First-principles data

| formula | case | theory | remark | result |
|---|---|---|---|---|
| HCOOH on bare NiSi(010), Miller indices referred to the Pnma cell with b as the short axis | molecularly adsorbed at 0.89 per nm² | rev-vdW-DF2 | not checked against measurements; the thin slab distorts; the surface is metastable, as it has a lower form | E_slab+ads − E_slab − E_ads,free -1.60 eV |
| dicobalt hexacarbonyl tert-butylacetylene adsorbed on amorphous HfO2 with 6.7 OH per nm² | coverage 0.42 per nm², intact | r2SCAN+rVV10 | not checked against measurements; one small patch, and a learned potential made the glass | E_slab+ads − E_slab − E_ads,free -1.21 eV |
| Al(CH3CH(CH2)CH3)2(iPr-amd) adsorbed on Al/Ni-terminated NiAl(110) | iPr-amd: N,N'-diisopropylacetamidinate | r2SCAN+rVV10//rev-vdW-DF2 | the same calculation in rev-vdW-DF2 missed its lab check | chemisorption or physisorption energy (negative if bound) -1.17 eV; energy of formation from Al(s), CH4(g), NH3(g) and H2(g) 10.84 eV |
| EtSH adsorbed on α-cristobalite SiO2(101) with 4.9 F per nm² | molecularly adsorbed at 0.61 per nm² | RPA+rSE@PBEsol//r2SCAN+rVV10 | not checked against measurements | E_slab+ads − E_slab − E_ads,free -0.34 eV |
| atomic Cl adsorbed on Pt(111), with a quarter layer of O in fcc hollows (2×2) | θ = 0.94 nm⁻² | rev-vdW-DF2 | not checked against measurements | E_slab+ads − E_slab − E_ads,free -2.58 eV; adsorption energy E_ads, with ½ E(Cl2) as the adsorbate reference -1.16 eV |
| MoCl5 on F- and NH-terminated β-Si3N4(0001) (6.0 and 6.0 per nm², respectively) | molecularly adsorbed at 0.67 per nm² | RPBE-D3//r2SCAN+rVV10 | not checked against measurements | E_slab+ads − E_slab − E_ads,free -0.49 eV |
| N2 adsorbed on amorphous InGaZnO4 with 6.9 OH per nm² | coverage 0.86 per nm², intact | rev-vdW-DF2//r2SCAN+rVV10 | not checked against measurements; one small patch, and a learned potential made the glass; the surface is metastable, as it has a lower form | E_slab+ads − E_slab − E_ads,free -0.19 eV |
| CoCp2 adsorbed on Ge(100)-(2×1), with one H on each dimer atom | molecularly adsorbed at 0.78 per nm² | HSE06-D3//r2SCAN+rVV10 | not checked against measurements; the gap nearly closes, so it's sensitive to the cell and method | E_slab+ads − E_slab − E_ads,free -0.61 eV |
| CH3CH2CH2CH3 adsorbed on Si/Ti-terminated C54-TiSi2(131) (axes a < b < c) | - | optB88-vdW//rev-vdW-DF2 | the same calculation in rev-vdW-DF2 missed its lab check | chemisorption or physisorption energy (negative if bound) -0.82 eV; formation energy (reference species: CH4(g), H2(g)) 1.14 eV |
| HfCl4 on p(2×2)-O/Ir(111), 0.25 ML O in fcc hollows | molecularly adsorbed at 0.98 per nm² | rev-vdW-DF2 | not checked against measurements | E_slab+ads − E_slab − E_ads,free -2.06 eV |
| adsorbed MoCl5 on Mo(321) with preadsorbed O at 10.8 atoms/nm² | cell cross-section 1.11 nm^2 | rev-vdW-DF2 | this method missed its lab check on clean surfaces; the layer rearranges into a higher form than its reference, and a lower one may exist; an adsorbed state may be short-lived; it may split as it lands | chemisorption or physisorption energy (negative if bound) -3.20 eV; change in adsorption energy relative to the clean surface (positive = weaker binding) 3.83 eV |
| SiH3(NiPr2) on clean monoclinic ZrO2(-111) | molecularly adsorbed at 0.75 per nm² | HSE06-D3//r2SCAN+rVV10 | not checked against measurements | E_slab+ads − E_slab − E_ads,free -1.58 eV |
| Zr(NMe2)4 adsorbed on bare α-Al2O3(0001) | molecularly adsorbed at 0.73 per nm² | RPBE-D3//r2SCAN+rVV10 | not checked against measurements | E_slab+ads − E_slab − E_ads,free -5.70 eV |
| H2O adsorbed on monolayer WSe2 (freestanding) | molecularly adsorbed at 0.66 per nm² | HSE06-D3//r2SCAN+rVV10 | not checked against measurements | E_slab+ads − E_slab − E_ads,free -0.17 eV |
| thiophene adsorbed on 4H-SiC(0001), with one OH on each top Si atom | molecularly adsorbed at 1.02 per nm² | HSE06-D3//r2SCAN+rVV10 | not checked against measurements; an idealized termination | E_slab+ads − E_slab − E_ads,free -0.44 eV |
| acetylacetone (enol) adsorbed on Si(100)-(2×1), with one NH2 and one H on each dimer, and every NH2 on the same side of the row | molecularly adsorbed at 0.85 per nm² | ωB97M-V//r2SCAN+rVV10 | not checked against measurements; at best metastable, as a reacted form is lower in r2SCAN+rVV10 | E_slab+ads − E_slab − E_ads,free -0.58 eV |
| iPr-dad adsorbed on Al/Co-terminated CoAl(110) | iPr-dad: 1,4-diisopropyl-1,4-diazabutadiene | rev-vdW-DF2 | this method missed its lab check | chemisorption or physisorption energy (negative if bound) -3.23 eV; ΔE_f (vs. CH4(g), NH3(g), H2(g)) 5.06 eV |
| SiClI3 adsorbed on the (110) facet of Mo3Si with Si as the terminating layer | - | r2SCAN+rVV10//rev-vdW-DF2 | the same calculation in rev-vdW-DF2 missed its lab check; some starts fell apart, so it may be short-lived | chemisorption or physisorption energy (negative if bound) -2.34 eV; E_form using HCl, SiH4, HI and H2 gases as references -5.20 eV |
| HfCl4 adsorbed on bare bixbyite-structured Y2O3(111) | molecularly adsorbed at 0.52 per nm² | rev-vdW-DF2//r2SCAN+rVV10 | not checked against measurements; at best metastable, as a reacted form is lower in r2SCAN+rVV10 | E_slab+ads − E_slab − E_ads,free -3.41 eV |
| HCl adsorbed on Si-terminated CoSi2(111) precovered with 2.0 Co(Cp) per nm² | cell cross-section 1.49 nm^2 | r2SCAN+rVV10//rev-vdW-DF2 | the same calculation in rev-vdW-DF2 missed its lab check on clean surfaces | chemisorption or physisorption energy (negative if bound) -0.65 eV |
| PH3 adsorbate on the clean (0001) surface of ruthenium | molecularly adsorbed at 0.99 per nm² | vdW-DF2 | the same calculation in r2SCAN+rVV10 missed its lab check; at best metastable, as a reacted form is lower in r2SCAN+rVV10 | E_slab+ads − E_slab − E_ads,free -1.14 eV |
| H2S adsorbed on bare Ta(110) | coverage 0.81 per nm², intact | RPA@PBEsol//r2SCAN+rVV10 | not checked against measurements; at best metastable, as a reacted form is lower in r2SCAN+rVV10 | E_slab+ads − E_slab − E_ads,free -0.96 eV |
| HfCl4 adsorbed on fluorinated hexagonal La2O3(0001), with 15.0 F per nm² | coverage 0.83 per nm², intact | RPBE-D3//r2SCAN+rVV10 | not checked against measurements; one of several forms of this termination; the surface is metastable, as it has a lower form; a bond of the surface opens | E_slab+ads − E_slab − E_ads,free -1.08 eV |
| Si2Cl6 adsorbed on the (111) facet of NiSi2 with Si as the terminating layer | - | rev-vdW-DF2 | this method missed its lab check | chemisorption or physisorption energy (negative if bound) -0.49 eV; ΔE_f (vs. HCl(g), SiH4(g), H2(g)) -5.24 eV |
| H2O on clean monoclinic WO3(001) | molecularly adsorbed at 0.92 per nm² | ωB97M-V//r2SCAN+rVV10 | - | E_slab+ads − E_slab − E_ads,free -1.17 eV |
| C2H4 adsorbed on N-terminated ε-TaN(10-11) | - | r2SCAN+rVV10//rev-vdW-DF2 | the same calculation in rev-vdW-DF2 missed its lab check | chemisorption or physisorption energy (negative if bound) -2.36 eV; formation energy (reference species: CH4(g), H2(g)) 0.26 eV |
| HCHO/IrAl(110) with mixed Al/Ir termination | - | rev-vdW-DF2 | this method missed its lab check | chemisorption or physisorption energy (negative if bound) -1.36 eV; ΔE_f (vs. CH4(g), H2O(g), H2(g)) 0.97 eV |
| SiH4 on a fluorinated rutile TiO2(110) slab with 5.2 terminal and 5.2 bridging F per square nanometre | molecularly adsorbed at 0.87 per nm² | RPA+rSE@PBEsol//r2SCAN+rVV10 | not checked against measurements; depends on the slab's thickness; the surface is metastable, as it has a lower form; at best metastable, as a reacted form is lower in r2SCAN+rVV10 | E_slab+ads − E_slab − E_ads,free -0.19 eV |
| SiH2F2 adsorbed on Si-terminated tetragonal MoSi2(112) | - | rev-vdW-DF2 | this method missed its lab check | chemisorption or physisorption energy (negative if bound) -0.25 eV; ΔE_f (vs. HF(g), SiH4(g), H2(g)) -2.72 eV |
| Ti(OiPr)4 adsorbed on a free monolayer of MoS2 | molecularly adsorbed at 0.72 per nm² | r2SCAN+rVV10 | not checked against measurements | E_slab+ads − E_slab − E_ads,free -0.99 eV |
| CH4 adsorbed on the Ni(111) surface | - | rev-vdW-DF2 | this method missed its lab check | chemisorption or physisorption energy (negative if bound) -0.13 eV |
| SiH4 adsorbed on GaN(0001) with NH2 on 3/4 of the top Ga atoms and NH3 on the remaining 1/4 | molecularly adsorbed at 0.95 per nm² | RPA@PBEsol//r2SCAN+rVV10 | not checked against measurements; the slab has an unscreened polarization field | E_slab+ads − E_slab − E_ads,free -0.14 eV |